Computed values

Task: estimate the r2SCAN result for Au5Pd5La2 (Pmmm, no. 47).
Answer: mean atomic volume 20 Å^3/atom

Task: estimate the r2SCAN result for NaVCl2F4 (C2/m).
Answer: mean atomic volume 21 Å^3/atom

Q: What does r2SCAN give for Ga3Ir (Cmcm, no. 63)?
A: The mean atomic volume is 16 Å^3/atom.

Task: estimate the r2SCAN result for Al15Mg2Ca2 (R-3m, no. 166).
Answer: mean atomic volume 19 Å^3/atom

Q: What does r2SCAN give for Al7Au2Zr3 (R-3m, no. 166)?
A: The mean atomic volume is 17 Å^3/atom.

Q: What does r2SCAN+rVV10 give for ordered Rb0.5K0.5ZnCl3 (C2/c, no. 15)?
A: The mean atomic volume is 32 Å^3/atom.

Task: estimate the r2SCAN+rVV10 result for InMgCsAs2 (C2/m, no. 12).
Answer: mean atomic volume 32 Å^3/atom

Q: What does r2SCAN+rVV10 give for PuCaRbBr6 (P-31c, no. 163)?
A: The mean atomic volume is 38 Å^3/atom.

Q: What does r2SCAN+U+rVV10 give for MnUCl6 (P-31c)?
A: The mean atomic volume is 28 Å^3/atom.

Q: What does r2SCAN+rVV10 give for InNaBr3 (R3, no. 146)?
A: The mean atomic volume is 31 Å^3/atom.

Q: What does r2SCAN give for Al4V2Ta (I4/mmm, no. 139)?
A: The mean atomic volume is 15 Å^3/atom.

Q: What does r2SCAN give for AlPd2Ba (P63/mmc, no. 194)?
A: The mean atomic volume is 24 Å^3/atom.